Simulation summary

* Cd2MnZnS4 (Cm): MACE-MPA-0 (machine-learned potential) bulk modulus 54 GPa
* TiCoNi2Al2 (Amm2): PBEsol calculated band gap 0.00 eV
* CuBiSCl2 (Cmcm): PBE+D3(BJ) longest distance from Bi to its first shell of neighbours 3.124 Å
* 6H-silicon carbide, ε_biax = +0.8% in the (0001) plane: PBE mean electron mass 0.50 electron masses [experiment: unstrained SiC (6H, P63mc): electron mass = 0.61 m_e]
* CoFe (Pm-3m): LDA density of states within about 0.2 eV of the Fermi level 0.865 states/eV per atom, mean Fermi velocity 3.312 10⁵ m/s, spin polarisation near the Fermi level -63.67 %, largest spin moment on one atom 2.587 μB [experiment: ordered moment = 2.8 μB (for Fe, ordered alloy, approximate, neutron diffraction and magnetization)]
* rock-salt nickel oxide: PBE (remark: not the ground state) net moment 0.89 μB per atom
* ordered Hf0.25Zr0.5Ti0.25O2 (Pm), ε_biax = -3% in the (001) plane: PBE hole mass (harmonic mean over directions) 3.543 m_e, energy relative to the unstrained cell 5.612 meV/atom, mean in-plane stress, positive in tension -1.207 GPa
* AgZn3 (P-6m2), ε_biax = +2.4% in the (0001) plane: PBE lattice constant a 2.930 Å, lattice constant c 8.649 Å, density 7.851 g/cm³, mean distance to the nearest neighbour 2.728 Å, shortest distance from Ag to its first shell of neighbours 2.780 Å, longest distance from Ag to its first shell of neighbours 2.930 Å